DFT results

1. cubic tetranickel nitride, (001) in-plane biaxial strain of +1.2%: CHGNet 0.3.0 (machine-learned potential) (remark: without LO-TO splitting) highest-frequency Γ mode without LO–TO splitting 461 cm^-1